DFT results

Calculations on Cd2SbP2Br (C2/c) with DD-RSH-CAM with spin-orbit coupling yield a computed excess of the least direct gap over the band gap by DD-RSH-CAM of 0.34 eV.

With r2SCAN meta-GGA, we obtain for perovskite samarium scandate (remark: 4f moments left out) a net magnetic moment of 0.0 μB/atom.

With r2SCAN meta-GGA, we obtain for Hf2CN (R-3m) a mean ε2 of the transitions between bands from 800 to 2500 nm of 2.4, a mean absorption of a small sphere in water from 700 to 1350 nm of 7.4 μm² per μm³ and a mean absorption of a small sphere in water from 400 to 700 nm of 31.5 μm² per μm³.

Calculations on CaZrTaN3 (P3m1) with r2SCAN meta-GGA yield a volume of 12 Å³/atom.

With DFT (PBEsol), we obtain for C15 YPt2 a density of 14.53 g/cm³ and a states at Fermi level of 0.51 per eV per atom.

Calculations on cesium tin bromide (I4/mcm) with HSE06 hybrid DFT yield a computed least direct gap of 0.94 eV.

With r2SCAN meta-GGA, we obtain for BaSrPt (R3m) a density of 5.50 g/cm³, a cohesive energy of 3.87 eV/atom and a states at Fermi level of 0.38 per eV per atom.

With r2SCAN meta-GGA, we obtain for La2Zr3O9 (P-3c1) a net magnetic moment of 0.0 μB/atom.

Calculations on Rb3GeOS2 (C2/m) with r²SCAN+rVV10 yield a formation energy of -1.3 eV/atom.

With the Wannier-Mott model (on r²SCAN's masses and permittivity), we obtain for K2HgSnS4 (I-42m) a binding energy of the exciton by the Wannier-Mott model of 0.153 eV and a radius of the exciton by the Wannier-Mott model of 9.8 Å.

With r2SCAN meta-GGA, we obtain for Li2AuVS4 (P-42m) a net magnetic moment of 0.0 μB/atom.

With G0W0@r²SCAN (with r²SCAN's spin-orbit coupling added), we obtain for CaI2 (P-3m1) a computed least direct gap by G0W0 with spin-orbit coupling of 6.46 eV and a computed excess of the least direct gap over the band gap by G0W0 with spin-orbit coupling of 0.68 eV.

With r²SCAN+rVV10, we obtain for Ba2Ge3Te (P21/m) a volume of 37 Å³/atom.

Calculations on ordered SnSe0.5S0.5 (Pmc21) with r2SCAN meta-GGA yield a density-of-states mass of the electrons of 0.45 mₑ, an electron mass in the lightest direction of 0.15 mₑ, an electron mass in the heaviest direction of 0.53 mₑ, an electrons' distance to the next band at their edge of 0.84 eV, a density-of-states mass of the holes of 0.63 mₑ and a hole mass in the lightest direction of 0.18 mₑ.

Calculations on Cu3Ga4AsSe6 (R3) with HSE06 hybrid DFT yield a computed band gap of 1.4 eV.

With self-consistent phonons (a learned potential corrected by PBEsol, on DFT's structure as the potential relaxed it when warm), we obtain for Ba2NCl (R-3m) (temperature: 300) a lowest static frequency in the superlattice at 300 K by SCPH in a potential corrected to PBEsol of 27 cm⁻¹, a static frequency of the softest mode that doubles the cell at 300 K by SCPH in a potential corrected to PBEsol of 27 cm⁻¹, a static frequency of the lowest optical mode at Γ at 300 K by SCPH in a potential corrected to PBEsol of 60 cm⁻¹, an anharmonicity σ at 300 K by SCPH as relaxed by a learned potential corrected to PBEsol of 0.40, a volume at 300 K by SCPH in a potential corrected to PBEsol of 27.14 Å³ per atom and a vibrational free energy at 300 K by SCPH in a potential corrected to PBEsol of -44.1 meV per atom.